With HSE, we obtain for Pb substituting for Ge in SrMgIrGe2 [I-4m2] (1 in 10) a density of electronic states g(E) within roughly 0.4 eV on either side of the Fermi level of 0.457 states/eV per atom.

With DFT-LDA, we obtain for a neutral Ag monovacancy (V_Ag) (next to 4 Ag and 8 Al) in Ag4Al5 [C2/m] (calculated in a cell of 27 atoms) a density of electronic states g(E) within roughly 0.4 eV on either side of the Fermi level of 0.317 states/eV per atom.

Calculations on Sc2Pd8Zn2In3Ga [Immm] with GGA-PBEsol yield a density of electronic states g(E) within roughly 0.4 eV on either side of the Fermi level of 0.393 states/eV per atom and a mixing energy relative to ScPd4ZnGa2 and ScPd4ZnIn2 in the Immm structure of 5.150 meV atom⁻¹.

With r²SCAN, we obtain for Mg2ScAs2 [P-3m1] a density of electronic states g(E) within roughly 0.4 eV on either side of the Fermi level of 0.442 states/eV per atom.